When Co3PdMn4 intermetallic [Im-3m, cubic] (lattice fixed to that of Co3NiMn4) is calculated with DFT (r2SCAN) (remark: without LO-TO splitting), the maximum zone-center phonon frequency (no LO-TO splitting) is 354 cm-1.
When bismuth copper oxide (BiCuO4) [Cmmm, orthorhombic] ((001) biaxial strain, ε = -1%) is calculated with DFT (PBEsol) (remark: without LO-TO splitting), the maximum zone-center phonon frequency (no LO-TO splitting) is 607 cm-1.